Q: What does transition-state theory on r2SCAN+rVV10 give for the reaction O-[C8H11O2Si]* + Ru(EtCp)2 → O-Ru(EtCp)* + [C8H11O2Si]EtCp (Ru(EtCp)2 = bis(ethylcyclopentadienyl)ruthenium) at a full inhibitor layer of trimethoxy(phenyl)silane (bound by SiPh(OMe)3 + H* → SiC8H11O2* + CH4O; 2.1 per nm²), less one molecule per cell, on amorphous SiO2 surface with an OH density of 4.1 nm⁻² (1.45 nm² cell, gas at 10 Pa) (remark: not checked against measurements; a higher saddle may lie on the way; from a constrained structure, not a true saddle; one patch of a glass that a learned potential made; the reference layer relaxed to a lower form; the slab has a lower form; with estimated vibrations)?
A: The log10 of the net rate per site in s⁻¹ at 150 °C, for this reaction in the absence of competing ones is -46.4, the log10 of the net rate per site in s⁻¹ at 250 °C, for this reaction in the absence of competing ones is -37.9 and the log10 of the net rate per site in s⁻¹ at 350 °C, for this reaction in the absence of competing ones is -32.0.

Task: estimate the LAK on r2SCAN geometries result for an O atom (bonded to 1 In, 2 Ga and 1 Zn; 3.67 Å from the defect) at an O vacancy holding two H (charge 0; as two H on metals; the missing O was bonded to 2 Ga and 1 Zn; nearest metals Ga at 1.9 Å, Zn at 2.1 Å, Ga at 2.5 Å, Ga at 3.1 Å and Zn at 3.4 Å) in amorphous InGaZnO4 (remark: such values missed their lab check; a learned potential made the glass).
Answer: nuclear quadrupole coupling constant C_Q of ¹⁷O -3.01 MHz

Q: What does HSE06 give for interstitial O2 in an amorphous In–Ga–Zn oxide with atomic ratio In:Ga:Zn = 1:1:4 (at a site beside a void where it rests at charge 0 as a triplet O2 molecule, with O bonded to Zn at 2.41 Å, and O bonded to Zn at 2.22 Å) (remark: a learned potential made the glass; not checked against measurements, and a related check on crystals missed; one site in one model)?
A: The effective two-electron correlation energy (U_eff) is 1.02 eV.

Q: What does HSE06 on r2SCAN geometries give for an In atom (bonded to 5 O at 2.06 to 2.29 Å) in amorphous In-Ga-Zn-O (In:Ga:Zn = 4:2:3) (defect-free, quenched sample 5) (remark: such values missed their lab check, which had only other elements; a learned potential made the glass)?
A: The nuclear quadrupole interaction constant C_Q(¹¹⁵In) is -112 MHz.

Q: What does HSE06 give for O vacancy with added S near the amorphous SiO2/amorphous InGaZnO4 interface (0.8 Å into the amorphous InGaZnO4 from interface 1) (remark: one site in one model)?
A: The net magnetic moment (spin only) in charge state +3 is 1 Bohr magnetons, the shortest interatomic distance from the S atom to a bonded neighbour, O, charge state +3 is 1.564 Å, the IAO-based partial atomic charge on S at total charge +3 is 0.57 e and the maximum Hirshfeld spin moment on a single atom (S), charge state +3 is 0.60 Bohr magnetons.

Task: estimate the LAK result for an O vacancy in an W(110)–a-SiO2–W(110) sandwich containing 1.8 surplus O atoms per nm² (3.9 Å from the electrode's outer plane at interface 1, in the amorphous SiO2, at a site bonded to 2 Si, 8.8×10¹³ per cm²) (remark: one site in one model).
Answer: ΔN_Bader of the electrode due to the defect (positive for electrons gained) 0.00

Q: What does r2SCAN+rVV10//rev-vdW-DF2 give for CH2CCH* → CH2CC* + H* on Ir(211) (remark: the same calculation in rev-vdW-DF2 missed its lab check)?
A: The energy barrier for the surface reaction from the adsorbed initial state is 0.48 eV.

Q: What does HSE06 on r2SCAN geometries give for the O atom (of those within 4 Å) whose 1s level changes most at an O vacancy holding two H (charge 0) in amorphous In-Ga-Zn oxide (In:Ga:Zn = 1:3:2) (remark: such values missed their lab check; a learned potential made the glass; some sites aren't minima in HSE06; some sites include a lasting rearrangement of the glass)?
A: The absolute value of C_Q(¹⁷O), averaged over 6 sites is 4.34 MHz, the min abs(C_Q) of ¹⁷O over 6 sites is 2.78 MHz, the maximum magnitude of the ¹⁷O quadrupolar coupling constant C_Q over 6 sites is 5.61 MHz and the 1σ scatter of absolute ¹⁷O C_Q values over 6 sites is 1.07 MHz.

Task: estimate the r2SCAN+rVV10 result for the polar Pca2₁ phase of ZrO2 with 12.5 cat.% Lu and 12.5 cat.% Nb (stress-free, one quasi-random Zr24Lu4Nb4O64 cell, uniform polarization reversal through the tetragonal structure) (remark: this method missed its lab check; real films switch at far lower fields).
Answer: intrinsic coercive field from max. dE/dP along the path, forward switching 8.2 MV/cm and Ec,int from the path's maximum slope, backward direction 9.3 MV/cm

Task: estimate the RPBE on r2SCAN geometries result for a single interstitial Au atom in a-TiN (relaxed from the largest voids, mean over sites) (remark: the same calculation in r2SCAN missed its lab check; a learned potential made the glass; other atoms move most in some hops; some hops don't start from their lowest state; the glass settled further at some sites; single hops understate the barrier to diffusion).
Answer: lowest single-hop migration barrier 2.34 eV and E_sol(TS) of the lowest-barrier hop, ref. bulk Au 3.82 eV

Q: What does r2SCAN+rVV10 give for HBr-modified wurtzite ZnO(10-10) (4.5 molecules/nm² adsorbed on the clean surface) (1.34 nm² cell) (remark: from a provisional projection)?
A: The ICOHP(H-O), mean for added H bonded to 1 O is -9.13 eV and the ⟨ICOBI⟩(H–O), added H, CN_O = 1 is 0.75.

Task: estimate the transition-state theory on r2SCAN+rVV10 result for the reaction O-H* + MoO2Cl2 → O-MoO2Cl* + HCl on TiN(111), with a full layer of O in the places of the next N, and H on one O in three (0.93 nm² cell, gas at 10 Pa) (remark: not checked against measurements).
Answer: Arrhenius activation energy for product desorption into the gas phase at 250 °C 0.42 eV, log10 of the frequency factor for desorption of the gaseous product in s⁻¹ at 250 °C 15.1 and log10 k_des (k_des in s⁻¹) for the gaseous product at 250 °C 11.0

Q: What does r2SCAN give for an interstitial N2 molecule in amorphous Ga-Zn oxide (Ga:Zn = 2:1) (at a site beside a void where it rests at charge 0 as an N2 molecule, with N bonded to Zn at 2.32 Å, and N bonded to Zn at 2.35 Å, Zn at 2.45 Å, Fermi level at the conduction band minimum, against N2 gas) (remark: a learned potential made the glass; not checked against measurements; without dispersion; one site in one model; includes a lasting rearrangement of the glass)?
A: The formation energy at charge 0 is 0.80 eV.

Task: estimate the RPBE at r2SCAN's lattice result for the P self-interstitial in cubic gallium monophosphide (charge +1, Cs symmetry, local vibrational mode: the highest of 6 found about its light atoms) (remark: further local modes may be missing).
Answer: harmonic vibrational frequency (64-site supercell, single k-point) 483 cm^-1

Task: estimate the harmonic transition-state theory on optB88-vdW//rev-vdW-DF2 result for the reaction Ti(N(CH3)2)2(Cp)* → Ti(N(CH3)2)2* + (Cp)* on Si-terminated TiSi(210) (axes b < c < a) (remark: the same calculation in rev-vdW-DF2 missed its lab check on barriers; the saddle has no imaginary mode on a rigid slab; the surface itself rearranges; DFT didn't follow the whole path).
Answer: log10 of the forward rate coefficient in s⁻¹ at 200 °C 6.0, log10 of the forward rate coefficient in s⁻¹ at 300 °C 7.4, log10 of the forward rate coefficient in s⁻¹ at 400 °C 8.4 and log10 of the reverse rate constant in s⁻¹ at 300 °C, per site at unit coverages 8.1

Task: estimate the LDA on r2SCAN+rVV10 geometries result for a free-standing (100) film of 8 cation layers cut from tetragonal (P42/nmc) Hf0.5Zr0.5O2 (indexed on a 3.6 × 3.6 × 5.2 Å cell, Hf and Zr in alternate planes, with 2 × (O replaced by 2 F) on each face per 37 Å² cell) (remark: not checked against measurements; it may have no barrier to the lower form; only metastable).
Answer: surface energy σ (mean of both faces, relative to the crystal and free HF and H2O at 0 K) -0.36 J m-2, E_rel w.r.t. bulk monoclinic P21/c, HF(g) and H2O(g) at 0 K -21.2 meV per cation and size of the vacuum-level shift from one face to the other 0.00 eV

Q: What does r2SCAN give for InP:Ge (F-43m, N_Ge = 7.3×10²⁰ cm⁻³, 3.7% of In sites) (periodic array of neutral dopants, at the undoped r2SCAN+rVV10 lattice, no spin-orbit coupling) (remark: not checked against measurements; its carriers are neither clearly free nor bound)?
A: The host-core-aligned shift of the valence band maximum (VBM) with doping is -0.035 eV, the valence-band-edge spectral weight after doping is 98 % and the Ge contribution to the valence band maximum is 0.3 %.

Task: estimate the rev-vdW-DF2 result for BHCl2* → BHCl* + Cl* on W(110).
Answer: TS B···Cl distance (bond cleavage) 2.19 Å, TS imaginary mode frequency with a frozen slab (absolute value) 162 cm^-1, Q_ads^TS (Bader, net) -0.96 e and zero-point energy correction to the forward activation energy -0.03 eV

Task: estimate the ωB97X-D3(BJ) result for gaseous Pt(OH)2⁺ (doublet, cation of: dihydroxoplatinum) (remark: a ground state's spin is unsure).
Answer: r(Pt-O) (center to ligand) 1.792 Å and O–Pt–O angle 144 degrees

Task: estimate the PBEsol result for the [01-1] step (for a miscut toward (111)) on the (211) surface of molybdenum in Im-3m (unreconstructed, one layer high) (remark: not checked against measurements; not converged with the slab's thickness or the k-mesh; not resolved from the numerical error).
Answer: step-step repulsion strength A (energy per length A/w² at step spacing w) -401 meV Å

Q: What does ωB97M-V/C-PCM//B3LYP-D4 with no outer waters give for the aqueous-phase ligand exchange between [VF3(H2O)3] and F⁻ yielding [VF4(H2O)2]⁻ + H2O (remark: the same calculation in ωB97M-V/SMD missed its lab check)?
A: The log K for binding at 25 °C is 14.0.

Q: What does r2SCAN+rVV10 give for the removal of one surface atom as H2O(g) on amorphous Al2O3 with F (rearranged, 3.6 HF adsorbed per nm²) (1.11 nm² cell) (remark: not checked against measurements; a rebuilt layer, which a real surface needn't reach; an upper bound; one patch of a glass that a learned potential made)?
A: The ΔE_rem (minimum over sites found, any ligands supplied by the surface) is 1.80 eV.

Task: estimate the r2SCAN-D4//ωB97X-D3(BJ) result for the gas-phase dissociative electron attachment e⁻ + AlMe(OEt) → Al(OEt) + CH3⁻ (remark: not checked against measurements).
Answer: minimum energy thermochemically required for the reaction at 0 K 1.61 eV

Task: estimate the harmonic transition-state theory on optB88-vdW//rev-vdW-DF2 result for the reaction SiBrI* → SiBr* + I* on Si-terminated Mo3Si(110) (remark: the same calculation in rev-vdW-DF2 missed its lab check on barriers).
Answer: log10 of the forward rate coefficient in s⁻¹ at 200 °C 11.2, log10 of the forward rate coefficient in s⁻¹ at 300 °C 11.5, log10 of the forward rate coefficient in s⁻¹ at 400 °C 11.7 and log10 of the reverse rate constant in s⁻¹ at 300 °C, per site at unit coverages 10.4

Task: estimate the PBEsol ΔSCF on HSE06 geometries result for an O atom (bonded to 2 Si at 1.64 Å with an angle of 144°; 4.1 Å from the defect's centre; 0.1 Å into the Si from the interface) at a Si dangling bond (backed by three Si) (charge 0; spin moment 1 μB; 0.6 Å into the Si from the interface) in a stack of (001)Si/HfSiO4 structure (remark: atoms' shifts narrowly missed their lab check; one small model of the interface).
Answer: O 1s chemical shift due to initial-state effects, relative to the same atom in the defect-free system 0.01 eV and final-state contribution to the O 1s core-level shift relative to the same atom without the defect 0.00 eV

Task: estimate the binary-encounter-Bethe (BEB) theory on Hartree-Fock orbitals with an ωB97M-V threshold result for gaseous RuF3 (name: ruthenium trifluoride) (remark: not checked against measurements; Hartree-Fock's electronic state may differ from DFT's).
Answer: total cross section for ionization by electron impact at 100 eV 6.79 Å², total cross section for ionization by electron impact at 200 eV 6.33 Å², total cross section for ionization by electron impact at 500 eV 4.24 Å² and total cross section for ionization by electron impact at 1000 eV 2.72 Å²

Task: estimate the optB88-vdW//rev-vdW-DF2 result for the reaction Ru(PhEt)(chd)* + O* → Ru(PhEt)* + cyclo[CH(O)CH2CH2CHCHCH]* on Ru(0001) (PhEt: ethylbenzene, chd: 1,3-cyclohexadiene) (remark: this method puts whole depositions too far uphill).
Answer: ΔE_rxn (species adsorbed separately) -1.49 eV

Q: What does RPBE at r2SCAN's lattice give for C on O's site next to C on O's site in monoclinic ZrO2 in P21/c (charge +4, at a 3-fold site of O, C1 symmetry, local vibrational mode: the highest of 3, shared by the defect's C and C) (remark: its lab check passed, but had no case like this)?
A: The harmonic vibrational frequency is 1523 cm^-1.

Task: estimate the r2SCAN+rVV10 result for the band of the umbrella of CH3 bonded to C (3 modes per cell) at the reacting site after the step AsH2C(CH3)3(g) → AsHC(CH3)3* + H* (at two bonded surface atoms (bare Al and bare As)) on clean AlAs(110) (1.4 nm² cell) (remark: not checked against measurements; the product may have lower forms).
Answer: IR intensity per cell with the field normal to the surface 3.1 km/mol

Q: What does ωB97M-V/SMD//B3LYP-D4 with no outer waters give for [Ca(H2O)9]²⁺ dissolved in water (tricapped trigonal prismatic, singlet)?
A: The minimum Ca–water Wiberg bond order is 0.04 and the WBI_max(Ca–OH₂) is 0.06.

Q: What does r2SCAN on r2SCAN+rVV10 geometries give for a C atom (bonded to 2 H, N and C) of intact adsorbed BuNH2 on Cl-covered Si(100)-p(2×1) with all dimers doubly occupied (one Cl per dimer Si) (coverage 0.85 per nm²)?
A: The ground-state q_Bader(C) is 0.29 e, the q_Bader(C) with the core hole (hole charge included) is -0.81 e and the number of electrons gained by the adsorbate on core-hole formation from Bader analysis, which overestimates the charge transfer is 0.16.

Task: estimate the rev-vdW-DF2 result for the band of the Si-H stretch of SiH bonded to Ge and two Si (one mode per cell) at the reacting site after the step Si2H6(g) → Si2H5* + H* (at the two atoms of one dimer (bare Si and bare Si)) on clean Si0.75Ge0.25(001)-2×1 (2.4 nm² cell) (remark: not checked against measurements; the product may have lower forms).
Answer: IR intensity per cell with the field normal to the surface 11 km/mol